MS-B86bl run on Ti₅V₃C₄ (No. 8), neutral vanadium-site vacancy (v_V) (site 2 of 3), 36-atom supercell finished: density of states within about 0.4 eV of the Fermi level = 0.738 states/eV per atom
r2SCAN meta-GGA run on In₂AlPAs₂ (No. 164), neutral antisite In on the Al sublattice (In_Al), 24-atom supercell finished: density of states within about 0.4 eV of the Fermi level = 0.408 states/eV per atom
BEEF-vdW run on La₃ZnO₆ (No. 36), neutral antisite Zn on the La sublattice (Zn_La) (site 1 of 2), 40-atom supercell finished: density of states within about 0.4 eV of the Fermi level = 0.997 states/eV per atom
r2SCAN meta-GGA run on Sr₄CdCuP₂As₂ (No. 8) finished: density of states within about 0.4 eV of the Fermi level = 0.364 states/eV per atom, energy of mixing from Sr2CuPAs and Sr2CdPAs in the Cmc21 structure = 10.84 meV/atom
HSE06 hybrid DFT run on TiNb₁₄Al (No. 123) finished: density of states within about 0.4 eV of the Fermi level = 1.005 states/eV per atom
r2SCAN meta-GGA run on ordered In₀.₆Ga₀.₄P₀.₂Sb₀.₈ (No. 160), Sb-site Te (Te_Sb) (site 2 of 4), substitution level 1/16 finished: density of states within about 0.4 eV of the Fermi level = 0.096 states/eV per atom
HSE06 hybrid DFT run on Sc₄RuInGa₂ (No. 166), Sc-site Zr (Zr_Sc) (14-fold site), substitution level 1/16 finished: density of states within about 0.4 eV of the Fermi level = 0.320 states/eV per atom
N12 run on HfMnIr₂Co₂Al₂ (No. 115) finished: density of states within about 0.4 eV of the Fermi level = 0.301 states/eV per atom, spin polarisation near the Fermi level = 48.49 %, largest spin moment on one atom = 3.054 μB
r²SCAN+rVV10 run on BaSrPdAl (No. 160) finished: density of states within about 0.4 eV of the Fermi level = 0.865 states/eV per atom
DFT-LDA run on ordered Hf₀.₅Ti₁.₅CN (No. 123) finished: density of states within about 0.4 eV of the Fermi level = 0.315 states/eV per atom
HSE06 hybrid DFT run on CoNi₃Cu₂ (No. 164) finished: density of states within about 0.4 eV of the Fermi level = 0.333 states/eV per atom, spin polarisation near the Fermi level = -32.50 %, largest spin moment on one atom = 2.222 μB
rVV10 run on CaIrNiP2 (I-4m2), Te substituting for P, 1 in 10 finished: density of states within about 0.4 eV of the Fermi level = 0.485 states/eV per atom
DFT-LDA run on LaYRu₂Si₂ (No. 99), La-site Sr (Sr_La), doped with 25% strontium finished: density of states within about 0.4 eV of the Fermi level = 0.656 states/eV per atom
r2SCAN meta-GGA run on ordered LaRh₂Ge₁.₅Si₀.₅ (No. 115), neutral Ge-site vacancy (V_Ge) (4-fold site), 40-atom supercell finished: density of states within about 0.4 eV of the Fermi level = 0.554 states/eV per atom
DFT-LDA run on rock-salt LuS, S-site Cl (Cl_S), doped with 25% chlorine finished: density of states within about 0.4 eV of the Fermi level = 0.485 states/eV per atom
DFT (PBEsol) run on Ta₄IrC₂ (No. 63) finished: density of states within about 0.4 eV of the Fermi level = 0.486 states/eV per atom